## MgLa₂ZrO₆ (No. 148), fixed MgLa₂TiO₆ cell
B3LYP results
remark: without LO-TO splitting
highest Γ-point phonon frequency: 772 cm⁻¹

## VN₂S₆ (No. 146), under biaxial strain of +0.75% in the (0001) plane
r2SCAN+D3(BJ) results
remark: without LO-TO splitting
highest Γ-point phonon frequency: 762 cm⁻¹

## BaCa₃Zn₄Ge₄ (No. 12), ε_[001] = -2.4%, uniaxial
LDA results
D(E) averaged from about 0.4 eV below to about 0.4 eV above E_F: 0.278 states/eV per atom

## LaCo₂SbAs (No. 42)
r2SCAN+rVV10 results
magnetic moment per atom: 0.38 Bohr magnetons per atom